Computed values

(110)-oriented tetragonal Mg2Cu6Li4As4S13 surface in I-42m by r2SCAN meta-GGA -> surface formation energy 0.50 J m-2
orthorhombic V3MnO7 in Pnma by r2SCAN+U -> net magnetic moment μ 0.73 Bohr magnetons per atom
(112)-oriented tetragonal Al4Eu surface in I4/mmm by r2SCAN meta-GGA -> ΔE_ads of undissociated N2 at the r²SCAN level -0.30 eV
monoclinic Sr2Si3O8 in P21/c by HSE06 hybrid DFT -> calculated minimum direct band gap 6.29 eV, bandgap calculated with spin–orbit coupling (SOC) 6.29 eV, crystallographic density D_x 3.46 g cm⁻³, energy above the convex hull of competing phases 23 meV per atom